Cu2ZrSb2 in P-3m1 / PET-OMAD-S (machine-learned potential) / formation energy per atom: -0.24 eV atom⁻¹